Simulation summary

formula & case & theory & remark & result \\
\hline
bimolecular gas-phase exchange Rh(CH$_2$CHCH$_2$)$_3$ + Si$_2$H$_6$ → RhH(CH$_2$CHCH$_2$)$_2$ + CH$_2$CHCH$_2$SiH$_2$SiH$_3$ & - & ωB97M-V//ωB97X-D3(BJ) & not checked against measurements; part of the path wasn't followed, so the barrier may be higher & singlet TS enthalpy relative to isolated reactants (T = 298 K) 97.4 kJ/mol \\
gallium arsenide & Mo$_{Ga}$ center, defect charge +1, spin magnetic moment 2 μ$_B$ & r2SCAN & - & d(Mo–As) for the 4 closest As atoms 2.47 Å; force constant k of the Mo–As stretch (4 nearest As atoms) 8.6 eV/Å² \\
Mo_6/TiN(111)-Ti (clean surface, Ti-terminated) & most stable cluster geometry obtained, surface reaction not included & r2SCAN+rVV10 & this method missed its lab check; a larger cell may hold a lower, longer shape; the program warned about an electronic state; the slab's magnetism may be an artefact & binding energy per atom relative to isolated adatoms (positive = bound) 1.01 eV; single-atom removal energy, referenced to an isolated adatom on the surface 1.23 eV \\
a vacancy of Se beside a vacancy of Se in the same plane in free-standing monolayer InSe & - & HSE06 & not checked against measurements & E$_{form}$ of the neutral state, Se-rich limit (μ_Se = bulk Se) 4.94 eV; neutral defect formation energy (In-rich) 2.36 eV; neutral defect formation energy (Se-rich) 4.94 eV \\